Stillinger-Weber (force field) gives ordered CdS0.5Se0.5 (space group P3m1) an arithmetic mean of the Voigt and Reuss shear moduli of 35.97 GPa, a Hill-averaged Young's modulus of 89.21 GPa, an elastic stiffness c11 of 107.1 GPa, an elastic stiffness c12 of 34.41 GPa, an elastic stiffness c13 of 30.06 GPa and an elastic stiffness c33 of 111.5 GPa.
PET-OMat-S (machine-learned potential) gives Al5BP6 (space group Cm) an arithmetic mean of the Voigt and Reuss shear moduli of 55.32 GPa and a Hill-averaged Young's modulus of 137.8 GPa.
r²SCAN+D3(BJ) gives InAl3Sb2As2 (space group Amm2) (lattice fixed to that of GaAl3Sb2As2) an arithmetic mean of the Voigt and Reuss shear moduli of 34.06 GPa, a Hill-averaged Young's modulus of 89.17 GPa, a νH of 0.309, a speed of sound (longitudinal, polycrystalline) of 5.082 km s⁻¹ and a polycrystalline shear wave velocity of 2.672 km s⁻¹.
SevenNet-0 (machine-learned potential) gives SnC2O6 (space group C2) an arithmetic mean of the Voigt and Reuss shear moduli of 25.11 GPa, a Hill-averaged Young's modulus of 68.36 GPa, a νH of 0.361, a speed of sound (longitudinal, polycrystalline) of 5.233 km s⁻¹, a polycrystalline shear wave velocity of 2.437 km s⁻¹ and a Debye temperature derived from elastic moduli of 374.1 K.